When CsSrH3 (cesium strontium hydride) in Pm-3m (gap: HSE06, wavelength: 589, thickness: 500) is calculated with r2SCAN+rVV10 with independent particles and HSE06's gap, at 589 nm, the real part of the refractive index at 589 nm (provided the direct gap exceeds the photon energy) is 1.77 and the birefringence Δn at 589 nm for a photon energy below the direct gap is 0.000.

When Tb2HfN2S2 in Cmce (gap: HSE06, wavelength: 589, thickness: 500) is calculated with r2SCAN with independent particles and HSE06's gap, at 589 nm (remark: 4f levels left out), the real part of the refractive index at 589 nm (provided the direct gap exceeds the photon energy) is 2.81 and the birefringence Δn at 589 nm for a photon energy below the direct gap is 0.090.

When delafossite YCuO2 in R-3m (gap: HSE06, wavelength: 589, thickness: 500) is calculated with r2SCAN with independent particles and HSE06's gap, at 589 nm, the real part of the refractive index at 589 nm (provided the direct gap exceeds the photon energy) is 2.13 and the birefringence Δn at 589 nm for a photon energy below the direct gap is 0.182.

We ran r2SCAN with independent particles and HSE06's gap, at 589 nm on Ge3SiO8 in P2_1/c (gap: HSE06, wavelength: 589, thickness: 500) and found that its real part of the refractive index at 589 nm (provided the direct gap exceeds the photon energy) is 1.89 and its birefringence Δn at 589 nm for a photon energy below the direct gap is 0.082.

We ran r2SCAN with independent particles and HSE06's gap, at 589 nm on YAlO3 (yttrium aluminum oxide) in R-3c (gap: HSE06, wavelength: 589, thickness: 500) and found that its real part of the refractive index at 589 nm (provided the direct gap exceeds the photon energy) is 1.95 and its birefringence Δn at 589 nm for a photon energy below the direct gap is 0.046.

When TlZnF3 (thallium zinc fluoride) in Pm-3m (gap: HSE06, wavelength: 589, thickness: 500) is calculated with r2SCAN with independent particles and HSE06's gap, at 589 nm, the real part of the refractive index at 589 nm (provided the direct gap exceeds the photon energy) is 1.86 and the birefringence Δn at 589 nm for a photon energy below the direct gap is 0.000.